Computed values

Compound  Symmetry  Theory  Atomic volume [Å³ per atom]
Lu3N2  R-3m  HSE06  16.8
CaCuP  P6_3/mmc  rMS-RPBEl  19.0